DFT results

Crystal & Space group & System & Theory & Remark & Result \\
\hline
Ga4Al3As4Sb3 & P1 & Ge substituting for As (site 3 of 4), 1 in 8 & HSE06 & doubtful: it includes the strain energy of another functional's geometry & energy of substitution 1.61 eV \\
Cs$_{3}$IrH$_{6}$ & Fm$\bar{3}$m & - & r2SCAN+D3(BJ)+SOC & - & E$_{form}$ -0.46 eV per atom \\
Pt$_{5}$SnSb & P4/mmm & - & r2SCAN & - & density of states within about 0.4 eV of the Fermi energy 0.358 states/eV per atom \\
PtNiSi & P4/nmm & (100)-oriented surface, slab thickness = 12.4 Å & PBEsol & - & density of states within about 0.2 eV of the Fermi energy 0.319 states/eV per atom \\